{"formula": "RhAs", "sg": "Pnma", "xc": "DFT (r2SCAN)", "TD-DFT optical penetration depth δp at λ = 30.4 nm [nm]": 16.3, "TD-DFT optical penetration depth δp at λ = 58.4 nm [nm]": 8.2, "TD-DFT reflectivity R at λ = 30.4 nm [%]": 1, "TD-DFT reflectivity R at λ = 58.4 nm [%]": 20.9}
{"formula": "MnIrS4", "sg": "P21/c", "xc": "DFT (r2SCAN)", "TD-DFT optical penetration depth δp at λ = 30.4 nm [nm]": 36.3, "TD-DFT optical penetration depth δp at λ = 58.4 nm [nm]": 6.6, "TD-DFT reflectivity R at λ = 30.4 nm [%]": 0.78, "TD-DFT reflectivity R at λ = 58.4 nm [%]": 33.3}
{"formula": "orthorhombic GdTe3", "sg": "Cmcm, no. 63", "xc": "DFT (r2SCAN)", "TD-DFT optical penetration depth δp at λ = 30.4 nm [nm]": 31.0, "TD-DFT optical penetration depth δp at λ = 58.4 nm [nm]": 49.8, "TD-DFT reflectivity R at λ = 30.4 nm [%]": 0.24, "TD-DFT reflectivity R at λ = 58.4 nm [%]": 2.08}
{"formula": "orthorhombic IrCaO3", "sg": "Cmcm, no. 63", "xc": "DFT (r2SCAN)", "TD-DFT optical penetration depth δp at λ = 30.4 nm [nm]": 11.2, "TD-DFT optical penetration depth δp at λ = 58.4 nm [nm]": 7.8, "TD-DFT reflectivity R at λ = 30.4 nm [%]": 4.1, "TD-DFT reflectivity R at λ = 58.4 nm [%]": 8.1}
{"formula": "cubic Mo4GaSe4S4", "sg": "F-43m, no. 216", "xc": "DFT (r2SCAN)", "TD-DFT optical penetration depth δp at λ = 30.4 nm [nm]": 27.4, "TD-DFT optical penetration depth δp at λ = 58.4 nm [nm]": 10.6, "TD-DFT reflectivity R at λ = 30.4 nm [%]": 0.20, "TD-DFT reflectivity R at λ = 58.4 nm [%]": 19.4}
{"formula": "Mn4PdS8", "sg": "C2/m", "xc": "DFT (r2SCAN)", "TD-DFT optical penetration depth δp at λ = 30.4 nm [nm]": 49.6, "TD-DFT optical penetration depth δp at λ = 58.4 nm [nm]": 10.2, "TD-DFT reflectivity R at λ = 30.4 nm [%]": 0.31, "TD-DFT reflectivity R at λ = 58.4 nm [%]": 20.9}
{"formula": "orthorhombic RuEuB4", "sg": "Pbam, no. 55", "xc": "DFT (r2SCAN)", "TD-DFT optical penetration depth δp at λ = 30.4 nm [nm]": 22.1, "TD-DFT optical penetration depth δp at λ = 58.4 nm [nm]": 8.8, "TD-DFT reflectivity R at λ = 30.4 nm [%]": 1.76, "TD-DFT reflectivity R at λ = 58.4 nm [%]": 13.3}
{"formula": "ABW-type FeCsSiO4", "xc": "DFT (r2SCAN)", "TD-DFT optical penetration depth δp at λ = 30.4 nm [nm]": 27.7, "TD-DFT optical penetration depth δp at λ = 58.4 nm [nm]": 7.9, "TD-DFT reflectivity R at λ = 30.4 nm [%]": 0.52, "TD-DFT reflectivity R at λ = 58.4 nm [%]": 13.4}
{"formula": "orthorhombic CeCsSiSe4", "sg": "P212121, no. 19", "xc": "DFT (r2SCAN)", "TD-DFT optical penetration depth δp at λ = 30.4 nm [nm]": 102.9, "TD-DFT optical penetration depth δp at λ = 58.4 nm [nm]": 16.2, "TD-DFT reflectivity R at λ = 30.4 nm [%]": 0.31, "TD-DFT reflectivity R at λ = 58.4 nm [%]": 4.89}